First-principles data

crystal	symmetry	system	theory	remark	result
(100)-oriented Al4CoRu3 surface	I4/mmm	10.4 Å slab	mBEEF	-	density of states within about 0.2 eV of the Fermi energy 0.670 states/eV per atom
cubic perovskite CsF3V	-	-	OFR2	-	maximum site-projected spin moment 2.649 μ_B
Y2Co4Si3P	P4mm	neutral H interstitial, 40-atom cell, from the pure elements	MACE-MPA-0 (machine-learned potential)	-	E_f 0.16 eV
ZnVO3	Pnma	(001) surface, 10.1 Å film	PBEsol	-	density of states within about 0.2 eV of the Fermi energy 0.335 states/eV per atom; spin polarisation of the electronic states near the Fermi level 99.17 %; maximum site-projected spin moment 1.143 μ_B
Co2AgCu3	P3m1	Ni substituting for Cu (next to 3 Ag and 9 Cu), 16.7% Ni	HSE06	doubtful: the cells may be in different spin or electronic states, so their differences needn't come from the stated change	density of states within about 0.4 eV of the Fermi energy 0.357 states/eV per atom; spin polarisation of the electronic states near the Fermi level -36.45 %; net spin magnetisation per cell 8.553 μ_B; maximum site-projected spin moment 2.121 μ_B
LiBaGaP2	C2/m	(110) surface, 7.6 Å film	GAM	doubtful: it includes the strain energy of another functional's geometry	surface energy γ 0.68 J/m²
Al3B3N3SbP2	P31m	-	PBEsol	-	me* 0.28 m_e
SnSi6C	Cm	(010) surface, 5.5 Å film	LDA	-	E_vac − E_CBM 4.95 eV
AlCuNiZn	F-43m	-	PET-OMat-S (machine-learned potential)	-	modulus of rigidity (Hill average) 50.14 GPa; Young's modulus (Voigt–Reuss–Hill average) 133.8 GPa; second-order elastic constant C11 157.1 GPa; second-order elastic constant C12 123.6 GPa; second-order elastic constant C44 100.1 GPa; polycrystalline Poisson's ratio ν (Hill average) 0.335
NaGaO2	I-42d	(110) surface, 3.7 Å film	SCAN	doubtful: it includes the strain energy of another functional's geometry	surface energy γ 0.80 J/m²
(010)-oriented Ir2MgRhY3Zn2 surface	Amm2	6.2 Å slab	r²SCAN+SOC	-	E_vac − EF 3.16 eV
Ca2HfP8TiY4	C2/m	-	PBEsol	-	density of states within about 0.4 eV of the Fermi energy 0.195 states/eV per atom; ΔE_mix vs. P2/m CaY2HfP4 and P2/m CaY2TiP4 1.754 meV/atom
(001)-oriented DyGaPt surface	Pnma	3.8 Å slab	PBEsol	-	mean NN distance 2.618 Å; film thickness (nucleus to nucleus) 2.530 Å; shortest interatomic distance d_min 2.518 Å
Au4Cu	I4/mmm	Pt substituting for Au (next to 8 Au and 4 Cu), 1 in 20	PBEsol	doubtful: the k-mesh, or the interpolation on it, may be too coarse	density of states within about 0.4 eV of the Fermi energy 0.268 states/eV per atom
InGa2AlS6	C2/c	-	LDA	-	me* 0.15 m_e
AlB2-type NbB2	P6/mmm	Y substituting for Nb, 4.17% Y	PBEsol	-	density of states within about 0.4 eV of the Fermi energy 0.319 states/eV per atom
(100)-oriented F4Tl2Zn surface	I4/mmm	8.2 Å slab	LDA	-	surface energy γ 0.36 J/m²
Ni3Pt2	R-3m	substitutional Au on the Pt site, 12.5% Au substitution	PBEsol	-	density of states within about 0.4 eV of the Fermi energy 1.456 states/eV per atom; spin polarisation of the electronic states near the Fermi level -54.23 %; net spin magnetisation per cell 9.429 μ_B; maximum site-projected spin moment 0.758 μ_B
AlMoO6Sr2	Fm-3m	neutral Al-on-Mo antisite, periodic cell with 40 atoms	mBEEF	-	density of states within about 0.4 eV of the Fermi energy 0.168 states/eV per atom; spin polarisation of the electronic states near the Fermi level 61.93 %; net spin magnetisation per cell 0.999 μ_B; maximum site-projected spin moment 0.318 μ_B
MoTaW2	F-43m	neutral Ta vacancy, periodic cell with 32 atoms	PBEsol	-	density of states within about 0.4 eV of the Fermi energy 0.596 states/eV per atom
GaPt12Sn3	P4/mmm	neutral Ga-on-Sn antisite (site 2 of 2), 32-atom supercell, elemental reference states	PBEsol	-	E_f -0.15 eV
NiAs-type titanium monoselenide	P63/mmc	substitutional Mo on the Ti site, on 1 of 18 sublattice sites	SevenNet-0 (machine-learned potential)	-	ΔE_sub 1.60 eV
(110)-oriented AlCNb surface	P4/nmm	8.9 Å slab	HSE06	-	E_vac − EF 3.73 eV
OSn2Ti6	Fm-3m	neutral Sn vacancy, periodic cell with 36 atoms	LDA	-	density of states within about 0.4 eV of the Fermi energy 1.046 states/eV per atom